We ran r²SCAN+U on ScVF7 in Cmcm and found that its energy of formation is -3.56 eV/atom.
When SrEu(CN2)Cl2 in Cm is calculated with r²SCAN, the energy of formation is -1.79 eV/atom.
When K<sub>2</sub>GeO<sub>6</sub>H<sub>6</sub> in R-3 is calculated with r²SCAN, the energy of formation is -1.44 eV/atom.
When MnCs<sub>2</sub>P<sub>4</sub>O<sub>12</sub> in P2<sub>1</sub>/c is calculated with r²SCAN+U, the energy of formation is -2.50 eV/atom.